DFT results

When CsYZnSe3 [Cmcm] is calculated with r2SCAN+rVV10, the cohesive energy is 4.15 eV atom⁻¹.
When neodymium(III) telluride [Pnma, orthorhombic] is calculated with MS2, the E_f is -1.54 eV atom⁻¹. Measurements on Nd2Te3 (phase not stated) find a formation enthalpy of -190 kcal/mol (298 K).
When rock salt vanadium monoxide [Fm-3m, cubic] (on the r2SCAN+U structure) is calculated with G0W0 from HSE06, the theoretical VBM–CBM gap is 3.29 eV.
When Yb2CdS4 thiospinel is calculated with r²SCAN, the cohesive energy is 4.10 eV atom⁻¹.